{"formula": "monoclinic Al8C2S7O", "sg": "Cm, #8", "case": "(010) biaxial strain, ε = +1.5%", "xc": "HSE06 hybrid DFT", "calculated minimum direct band gap [eV]": 3.068, "strain energy per atom [meV atom⁻¹]": 2.725, "average in-plane stress (σxx + σyy)/2 (tensile > 0) [GPa]": 1.633}
{"formula": "MgB4", "sg": "Pnma", "case": "+1.2% biaxial strain in the (001) plane", "xc": "r2SCANh", "calculated minimum direct band gap [eV]": 1.177}
{"formula": "orthorhombic PbMg2Se2Te", "sg": "Immm, #71", "case": "uniaxial strain ε = +2.25% along [001]", "xc": "B3PW91", "calculated minimum direct band gap [eV]": 2.032}
{"formula": "α-YPS", "sg": "P-1, #2", "xc": "HSE06 hybrid DFT", "calculated minimum direct band gap [eV]": 6.684}